Calculated properties

| formula | symmetry | system | theory | remark | largest lasting moment of a d shell in the paramagnet [μB] | largest instantaneous moment of a d shell [μB] |
|---|---|---|---|---|---|---|
| rhombohedral MnTi4Se8 | R-3m | - | PBEsol+DMFT | - | 4.280 | 4.345 |
| hexagonal Mo3Ni2O8 | P63mc | Fe_Ni (4-fold site), 1 in every 4 substituted | PBEsol+DMFT | doubtful: a label or description may not fit the structure that was computed | 4.693 | 4.724 |